Calculated properties

crystal	space group	theory	result
Pb2O3 (dilead trioxide)	R-3	r²SCAN+rVV10	mean on-site force constant Φii of Pb 220 N/m; mean on-site force constant Φii of O 134 N/m
Ti3C2N	Immm	r²SCAN	mean on-site force constant Φii of Ti 259 N/m; mean on-site force constant Φii of C 265 N/m; mean on-site force constant Φii of N 226 N/m
SnSrF6	R-3	r²SCAN	mean on-site force constant Φii of Sr 132 N/m; mean on-site force constant Φii of Sn 591 N/m; mean on-site force constant Φii of F 126 N/m
wurtzite InP	P63mc	r²SCAN+rVV10	mean on-site force constant Φii of In 144 N/m; mean on-site force constant Φii of P 167 N/m
Pd2CaAs2	I4/mmm	r²SCAN	mean on-site force constant Φii of Ca 47 N/m; mean on-site force constant Φii of Pd 66 N/m; mean on-site force constant Φii of As 128 N/m
AlGeS	R-3m	r²SCAN+rVV10	mean on-site force constant Φii of Al 158 N/m; mean on-site force constant Φii of Ge 230 N/m; mean on-site force constant Φii of S 124 N/m
TlFeS2	C2/m	r²SCAN	mean on-site force constant Φii of Tl 18 N/m; mean on-site force constant Φii of Fe 205 N/m; mean on-site force constant Φii of S 114 N/m
VCr3GaTe8	R3m	r²SCAN+rVV10	mean on-site force constant Φii of Ga 119 N/m; mean on-site force constant Φii of Cr 125 N/m; mean on-site force constant Φii of V 96 N/m; mean on-site force constant Φii of Te 105 N/m
Fe2Cu3CaSb2O12	Pn-3	r²SCAN+U	mean on-site force constant Φii of Ca 85 N/m; mean on-site force constant Φii of Cu 215 N/m; mean on-site force constant Φii of Fe 226 N/m; mean on-site force constant Φii of Sb 558 N/m; mean on-site force constant Φii of O 214 N/m
AlCdAgTe3	Cm	r²SCAN+rVV10	mean on-site force constant Φii of Ag 54 N/m; mean on-site force constant Φii of Cd 79 N/m; mean on-site force constant Φii of Al 128 N/m; mean on-site force constant Φii of Te 115 N/m
Ca3Sc2(SeO3)6	R-3c	r²SCAN	mean on-site force constant Φii of Ca 92 N/m; mean on-site force constant Φii of Sc 252 N/m; mean on-site force constant Φii of Se 561 N/m; mean on-site force constant Φii of O 227 N/m
Sb2O6S	P2_12_12	r²SCAN+rVV10	mean on-site force constant Φii of Sb 294 N/m; mean on-site force constant Φii of S 1176 N/m; mean on-site force constant Φii of O 302 N/m